DFT results

[HSE06 hybrid DFT] orthorhombic CrFeH in Pmma, #51, +0.75% (100) biaxial strain: D(E) averaged from about 0.2 eV below to about 0.2 eV above E_F = 0.497 states/eV per atom
[GW (G0W0 from HSE06)] 1T-hafnium disulfide in P-3m1, #164: theoretical minimum vertical band gap = 3.190 eV
[HSE06 hybrid DFT] tetragonal Mn₅Fe₂Pd₇ in P4/mmm, #123 (remark: not the ground state; doubtful: the cell isn't fully relaxed): magnetization M = 2.24 μ_B/atom
[PBEsol+DMFT] Ti3In5 in Pmmm: largest long-lived d-shell local moment in the paramagnetic state = 0.358 Bohr magnetons, largest instantaneous d-shell magnetic moment = 1.691 Bohr magnetons, m*/m_band = 1.273